SCAN run on Na3VAs2Cl2 in Fmm2, at 0.5 GPa (remark: doubtful) finished: conduction-band effective mass = 1.06 m_e